{"formula": "tetragonal CaRuAl4Si2", "sg": "P4/mmm", "xc": "r²SCAN", "bulk modulus [GPa]": 97}
{"formula": "tetragonal La2Sc2Ge2C", "sg": "I4/mmm", "xc": "r²SCAN", "bulk modulus [GPa]": 74}
{"formula": "tetragonal KGdTe4", "sg": "P4/nbm", "xc": "r2SCAN+rVV10", "bulk modulus [GPa]": 31}
{"formula": "tetragonal Sc5RhAg4", "sg": "P4/mmm", "xc": "r²SCAN", "bulk modulus [GPa]": 98}
{"formula": "Zr6MoZn5", "sg": "Cmmm", "xc": "r²SCAN", "bulk modulus [GPa]": 119}
{"formula": "cubic CrFeAl2", "sg": "Fm-3m", "xc": "r²SCAN", "bulk modulus [GPa]": 127}
{"formula": "Ni2PdCu9", "sg": "P4/mmm", "xc": "r²SCAN", "bulk modulus [GPa]": 175}
{"formula": "rhombohedral CoPdF6", "sg": "R-3", "xc": "r2SCAN+U", "bulk modulus [GPa]": 43}
{"formula": "Sc2PtGa8", "sg": "P4/mmm", "xc": "r²SCAN", "bulk modulus [GPa]": 93}
{"formula": "Zr3Co2Ga4", "sg": "P-6", "xc": "r²SCAN", "bulk modulus [GPa]": 139}
{"formula": "Rh2AuZn3", "sg": "Cmmm", "xc": "r²SCAN", "bulk modulus [GPa]": 176}
{"formula": "C14 Laves phase YRe2", "xc": "r²SCAN", "bulk modulus [GPa]": 214}
{"formula": "MnSb2S4", "sg": "Pnma", "xc": "r²SCAN", "bulk modulus [GPa]": 30}
{"formula": "perovskite bismuth indate", "sg": "Pna2_1", "xc": "r²SCAN", "bulk modulus [GPa]": 105}
{"formula": "hexagonal Ti2MnSi3", "sg": "P6_3/mmc", "xc": "r²SCAN", "bulk modulus [GPa]": 168}
{"formula": "cubic BiPtS", "sg": "P2_13", "xc": "r²SCAN", "bulk modulus [GPa]": 105}
{"formula": "BaCaPt2Zn2", "sg": "P-3m1", "xc": "r²SCAN", "bulk modulus [GPa]": 65}
{"formula": "triclinic Au(AsF6)2", "sg": "P-1", "xc": "r2SCAN+rVV10", "bulk modulus [GPa]": 21}
{"formula": "hexagonal Hf2TaB6", "sg": "P6/mmm", "xc": "r²SCAN", "bulk modulus [GPa]": 275}
{"formula": "hexagonal BaCuAs", "sg": "P-6m2", "xc": "r2SCAN+rVV10", "bulk modulus [GPa]": 60}
{"formula": "triclinic LiBr7", "sg": "P-1", "xc": "r2SCAN+rVV10", "bulk modulus [GPa]": 13}
{"formula": "orthorhombic La3YS4", "sg": "Cmmm", "xc": "r²SCAN", "bulk modulus [GPa]": 87}
{"formula": "orthorhombic Hf4ZrN6", "sg": "Cmcm", "xc": "r²SCAN", "bulk modulus [GPa]": 242}
{"formula": "orthorhombic V4P3", "sg": "Cmcm", "xc": "r²SCAN", "bulk modulus [GPa]": 163}